compound  symmetry  system  functional  remark  site-projected net spin of p character (PAW sphere) [electrons]
monoclinic HfO2  -  Ca on the Hf site next to N on the O site (Ca_Hf–N_O), charge +1, spin 1, on the O site with 3 Hf at a mean 2.08 Å, about C1 symmetry, nucleus: O with 1 N at 1.26 Å, 2 Hf at 2.30 to 2.36 Å and 1 Ca at 2.43 Å, 1.26 Å from the atom with the most spin  HSE06 hybrid DFT  -  0.348
alpha-quartz SiO2  P3221  Ge on Si's site next to interstitial K, charge 0, spin 1/2, about C1 symmetry, nucleus: O with 1 Si at 1.59 Å, 1 Ge at 1.90 Å and 1 K at 2.56 Å, 1.9 Å from the atom with the most spin  HSE06 hybrid DFT  this charge is never the stable one  0.125
sapphire (Al2O3)  -  C on the Al site next to La on the Al site (C_Al–La_Al), charge +2, spin 1/2, about C1 symmetry, nucleus: O with 2 Al at 1.83 to 1.85 Å, 1 O at 2.08 Å and 1 La at 2.14 Å, with the most spin  HSE06 hybrid DFT  -  0.441
monoclinic ZrO2  P21/c  C on O's site next to Sc on Zr's site, charge 0, spin 1/2, on the O site with 3 Zr at a mean 2.09 Å, about C1 symmetry, nucleus: O with 4 Zr at 2.12 to 2.30 Å, 2.64 Å from the atom with the most spin  HSE06 hybrid DFT  this charge is never the stable one  0.022